First-principles data

Compound	Symmetry	System	Method	Remark	Result
Ca₂AgO₆I	R3, #146	+4.5% uniaxial strain along [1-100]	r²SCAN	without LO-TO splitting	highest zone-center phonon 665 cm-1
Be₂CdZn₂Te₅	I-4m2, #119	-	PET-MAD-S 1.6 (machine-learned potential)	-	volume 27 Å³/atom
LaInC	P4/nmm	-	rMS-RPBEl	-	volume 25 Å³/atom
La₃AlO	P4/mmm, #123	-	MACE-MPA-0 (machine-learned potential)	-	volume 24 Å³/atom